{"formula": "the reaction Ru(Me-amd)2(CO)2* → Ru(Me-amd)(CO)2* + Me-amd* on Ru(10-15) precovered with 5.9 CO per nm²", "case": "1.69 nm² cell, Me-amd: N,N'-dimethylacetamidinate", "xc": "harmonic transition-state theory on r²SCAN+rVV10//rev-vdW-DF2", "remark": "the same calculation in rev-vdW-DF2 missed its lab check on clean surfaces' barriers; may be too fast, as any rise to the separated fragments isn't counted", "log10(k_1/s⁻¹), forward step, T = 200 °C": 9.0, "log10(k_1/s⁻¹), forward step, T = 300 °C": 9.7, "log10(k_1/s⁻¹), forward step, T = 400 °C": 10.3}
{"formula": "reaction AlH(dmap)* → Al(dmap)* + H* on Al/Cu-terminated θ-CuAl2(101)", "case": "dmap: 1-dimethylamino-2-propoxide", "xc": "harmonic transition-state theory on optB88-vdW//rev-vdW-DF2", "remark": "the same calculation in rev-vdW-DF2 missed its lab check on barriers", "log10(k_1/s⁻¹), forward step, T = 200 °C": 7.9, "log10(k_1/s⁻¹), forward step, T = 300 °C": 8.8, "log10(k_1/s⁻¹), forward step, T = 400 °C": 9.4, "log10 of the backward rate constant in site⁻¹ s⁻¹ at 300 °C and unit coverages": 8.9}
{"formula": "SiCl3F(ads) → SiCl2F(ads) + Cl(ads) on NiSi(010) (Ni/Si termination, b < a < c)", "xc": "harmonic transition-state theory on optB88-vdW//rev-vdW-DF2", "remark": "the same calculation in rev-vdW-DF2 missed its lab check on barriers", "log10(k_1/s⁻¹), forward step, T = 200 °C": 5.3, "log10(k_1/s⁻¹), forward step, T = 300 °C": 6.5, "log10(k_1/s⁻¹), forward step, T = 400 °C": 7.4, "log10 of the backward rate constant in site⁻¹ s⁻¹ at 300 °C and unit coverages": -2.9, "log10 of the reaction probability per gas-surface collision at 300 °C": -5.7}
{"formula": "reaction CH2C* → CH2* + C* on Al/Cu-terminated η2-CuAl(001) (axes b < c < a)", "xc": "harmonic transition-state theory on optB88-vdW//rev-vdW-DF2", "remark": "the same calculation in rev-vdW-DF2 missed its lab check on barriers", "log10(k_1/s⁻¹), forward step, T = 200 °C": -7.8, "log10(k_1/s⁻¹), forward step, T = 300 °C": -4.2, "log10(k_1/s⁻¹), forward step, T = 400 °C": -1.7, "log10 of the backward rate constant in site⁻¹ s⁻¹ at 300 °C and unit coverages": -2.5}
{"formula": "surface reaction CO2(a) → CO(a) + O(a) on Rh(211) at a pre-existing CO coverage of 9.4 nm⁻²", "case": "lateral cell area: 1.07 nm²", "xc": "harmonic transition-state theory on RPBE//rev-vdW-DF2", "remark": "the reactant is unbound in this method, so this means little", "log10(k_1/s⁻¹), forward step, T = 200 °C": -13.1, "log10(k_1/s⁻¹), forward step, T = 300 °C": -8.9, "log10(k_1/s⁻¹), forward step, T = 400 °C": -5.9}
{"formula": "Mo(C6H6)(CO)3* → Mo(C6H6)(CO)2* + CO* on C6H6-precovered Mo(110) (1.7 C6H6/nm²)", "case": "lateral cell area: 1.75 nm²", "xc": "harmonic transition-state theory on RPBE//rev-vdW-DF2", "remark": "the barrier may be too high, as the path starts above the reactants' lowest state; may be too fast, as any rise to the separated fragments isn't counted", "log10(k_1/s⁻¹), forward step, T = 200 °C": 4.7, "log10(k_1/s⁻¹), forward step, T = 300 °C": 6.1, "log10(k_1/s⁻¹), forward step, T = 400 °C": 7.1, "base-10 logarithm of the reaction probability per incident gas molecule at 300 °C, if not blocked by the layer": 0.0}
{"formula": "the reaction cyclo[CCCH2CH2CH(O)CCHCH]* → CHCHCCH(O)CH2CH2CC* on Ir(100)", "xc": "harmonic transition-state theory on rev-vdW-DF2", "remark": "this method missed its lab check on barriers", "log10(k_1/s⁻¹), forward step, T = 200 °C": 5.4, "log10(k_1/s⁻¹), forward step, T = 300 °C": 6.8, "log10(k_1/s⁻¹), forward step, T = 400 °C": 7.7, "base-10 logarithm of the reverse reaction rate constant in s⁻¹ at 300 °C": -1.6}
{"formula": "CH2CCHC(ads) → CHCCHC(ads) + H(ads) on RuAl(110) with mixed Al/Ru termination", "xc": "harmonic transition-state theory on r²SCAN+rVV10//rev-vdW-DF2", "remark": "the same calculation in rev-vdW-DF2 missed its lab check on barriers; the slab's lower magnetic state isn't used", "log10(k_1/s⁻¹), forward step, T = 200 °C": 10.0, "log10(k_1/s⁻¹), forward step, T = 300 °C": 10.5, "log10(k_1/s⁻¹), forward step, T = 400 °C": 10.9, "log10 of the backward rate constant in site⁻¹ s⁻¹ at 300 °C and unit coverages": 5.2}